Calculated properties

Crystal & Case & Functional & DOS near E$_{F}$ (about ±0.4 eV) [states/eV per atom] \\
\hline
CdSn3O4 & Ag substituting for Sn (site 2 of 2) in a sheet, 16.7% Ag & r²SCAN & 0.267 \\